Calculated properties

Calculations on tetrakis(dimethylamido)hafnium adsorbed on a full inhibitor layer of (dimethylamino)dimethyl(octyl)silane (bound by SiMe2(nOct)(NMe2) → SiC12H28N* + ½ H2; 1.9 per nm²), less one molecule per cell, on Ru(0001) (clean surface) (1.57 nm² cell) with transition-state theory on optB88-vdW//r²SCAN+rVV10 (remark: not checked against measurements; a better pose may have been missed; the reference layer relaxed to a lower form; with estimated vibrations) yield an activation energy for molecular desorption from the Arrhenius equation at 250 °C of 1.17 eV, a 150 °C rate constant for desorption as the intact molecule, as log10(k/s⁻¹) of 5.1, a 250 °C rate constant for desorption as the intact molecule, as log10(k/s⁻¹) of 7.8 and a 350 °C rate constant for desorption as the intact molecule, as log10(k/s⁻¹) of 9.6. Calculations on tetrakis(dimethylamido)hafnium adsorbed on a full inhibitor layer of (tert-butyl)(dimethylamino)dimethylsilane (bound by SiMe2(tBu)(NMe2) → SiC8H20N* + ½ H2; 2.0 per nm²) on bare W(110) (1.48 nm² cell) with rev-vdW-DF2//r²SCAN+rVV10 (remark: not checked against measurements) yield an energy change on adsorption of the intact molecule (negative if bound) of -0.63 eV.